Computed values

Calculations on Cu8 Eu1 Si4 (I4/m, no. 87) with PBE+U yield a formation energy of -0.11 eV per atom.
With DFT (PBE), we obtain for monoclinic GaInO₃ (C2/m, no. 12) a theoretical smallest direct gap of 1.459 eV. Measurements on it find a band gap of 3.3 eV (β-Ga2O3 type, approximate).
With DFT (PBE), we obtain for zinc-blende CuI ((111) biaxial strain, ε = +1%) a mean electron effective mass of 0.15 electron masses. In experiments on unstrained CuI (F-43m), the electron mass is 0.33 m_e.
Calculations on Be2 S1 Se1 Te2 Zn2 (P3m1, no. 156) with WC yield a theoretical band gap of 1.01 eV.
Calculations on Bi3 Fe2 O7 (Cc, no. 9) with r2SCAN meta-GGA yield a largest spin moment on one atom of 4.050 μB.
With r2SCAN meta-GGA, we obtain for Al2 As1 Ga1 Sb2 (Imm2, no. 44) (under biaxial strain of +1.5% in the (001) plane, other dimensions fixed) an energy relative to the unstrained cell of 4.975 meV/atom and a mean in-plane stress, positive in tension of 1.923 GPa.
Calculations on Br3 Cs1 Cu2 (Cmcm, no. 63) (uniaxially strained by +1% along [010]) with DFT (PBEsol) yield a hole mass (harmonic mean over directions) of 1.638 m_e, an energy relative to the unstrained cell of 0.058 meV/atom and a uniaxial stress, positive in tension of 0.090 GPa.
With HSE06 hybrid DFT, we obtain for InBN2 (P3m1) a theoretical smallest direct gap of 1.903 eV.
Calculations on Mg2 N2 Sr1 (P3̄m1, no. 164) (under biaxial strain of -3.6% in the (0001) plane, other dimensions fixed) with DFT (PBE) (remark: without LO-TO splitting) yield a highest zone-center phonon frequency of 506 cm⁻¹.
Calculations on Mo1 Pt1 Si1 (F4̄3m, no. 216) with DFT (PBEsol) yield a volume of 16.8 Å³ per atom.
With DFT (PBEsol), we obtain for Co3 Fe1 Mn1 Ni3 (P4mm, no. 99) (uniaxially strained by +4.5% along [001], zero transverse strain) a density of states within about 0.2 eV of the Fermi level of 1.210 states/eV per atom, a largest spin moment on one atom of 2.802 μB and a uniaxial stress, positive in tension of 9.885 GPa.
Calculations on As2 Zn3 (Pn3̄m, no. 224) with DFT (PBEsol) yield a density of states within about 0.2 eV of the Fermi level of 0.189 states/eV per atom.
With DFT (PBEsol), we obtain for C2 Cr1 N1 Ti2 (I4mm, no. 107) a formation energy of -0.90 eV per atom.
Calculations on ordered Sc₀.₇₅In₀.₂₅N (Pm3̄m, no. 221) with DFT (PBEsol) yield a theoretical band gap of 0.33 eV.
With vdW-DF, we obtain for 24R-SiC ((0001) biaxial strain, ε = +3%) a mean electron effective mass of 0.43 electron masses. Experimentally, unstrained SiC (phase not stated) has an electron mass of 0.6 m_e.
With EAM (force field), we obtain for Ag1 Pb3 (I4/mmm, no. 139) (under biaxial strain of +1.5% in the (100) plane, other dimensions fixed) an energy relative to the unstrained cell of 3.990 meV/atom and a mean in-plane stress, positive in tension of 1.540 GPa.